{"compound": "A15 Nb3Os", "method": "r2SCAN", "net magnetic moment [μB per atom]": 0.0}
{"compound": "Na2ZnF4", "space_group": "Pbca", "method": "r2SCAN", "net magnetic moment [μB per atom]": 0.0}